First-principles data

crystal  case  method  remark  result
Si28B24N54C8H10 model of amorphous SiBCN with 8 at.% hydrogen  reaction B-C + H2O → B-OH + H-C of one molecule with one B-C bond, at one 1.64 Å bond picked for a low transition state and for a low product, with the attacked B bonded to 1 N and 2 C, and the leaving C to 2 B and 2 Si at angles of 91°, 117° and 121° to the bond, in the product  r2SCAN+rVV10  the glass is a bond-switching model; the molecule splits at another bond first  Bader charge on B at the site of attack 2.14 e; QTAIM charge of the leaving C atom -2.04 e; atoms-in-molecules (AIM) net charge of the molecule's oxygen -1.47 e; net atomic charge of the transferred H from Bader analysis 0.02 e
borosilicate glass with four B to 15 Si (modelled as Si30B8O72)  reaction B-O + NH3 → B-NH2 + H-O of one molecule with one B-O bond, at one 1.36 Å bond picked as typical, with the attacked B bonded to 3 O, and the leaving O to 1 B and 1 Si at an angle of 143° to the bond, before the molecule comes  r2SCAN+rVV10  the glass is a bond-switching model  Bader charge on B at the site of attack 2.43 e; QTAIM charge of the leaving O atom -1.63 e